Formula	Method	Remark	Energy splitting to the next level [meV]
magnesium-doped InP (dopant concentration 5×10¹⁶/cm³, strain +0.6%)	VASP (PBEsol)	the next with an even envelope	21.3
cadmium-doped InP (dopant concentration 5.5×10¹⁶/cm³, strain +0.2%)	VASP (PBEsol)	the next with an even envelope	7.83
GaP containing 1×10¹⁵ beryllium atoms per cm³ and subjected to +0.55% strain	VASP (PBEsol)	the next with an even envelope	28.8
Si:B ([B] = 1×10¹³ cm⁻³, strain ε = +0.44%)	VASP (PBEsol)	the next with an even envelope	25.9
SiC with 3×10¹⁶ cm⁻³ P at +0.6% strain	effective-mass theory with HSE06 parameters and dopant level	the next with an even envelope	31.8
GaAs with 1×10¹³ cm⁻³ Si at +0.26% strain	VASP (r²SCAN)	the next with an even envelope	10.6
Si doped with Al at 1×10¹⁷ cm⁻³ under +0.6% strain	VASP (PBEsol)	the next with an even envelope	28.7
cadmium-doped GaP (doping level 1×10¹⁷/cm³, strain +0.32%)	VASP (PBEsol)	the next with an even envelope	16.3
C-doped InP (4×10¹³ cm⁻³) under +0.6% strain	VASP (r²SCAN)	the next with an even envelope	27.7
GaAs with 1.5×10¹⁴ cm⁻³ Ge at +0.4% strain	VASP (r²SCAN)	the next with an even envelope	16.3
InP:Be ([Be] = 2×10¹⁴ cm⁻³, ε = +0.6%)	VASP (r²SCAN)	the next with an even envelope	25.7
Hg-doped InP (1.5×10¹³ cm⁻³) under +0.6% strain	VASP (PBEsol)	the next with an even envelope	25.8